{"formula": "Si(001) surface after adding 1 C, 2 F and 1 H and removing 1 Si (configuration 78123e)", "xc": "r²SCAN", "energy difference ΔE with respect to the starting configuration [eV]": -0.15}
{"formula": "HfO2: monoclinic HfO2 with 1 Al and 1 N added, and 1 Hf and 2 O removed, in charge state −2, structure d482d9", "xc": "PBEsol", "energy difference ΔE with respect to the starting configuration [eV]": -0.23}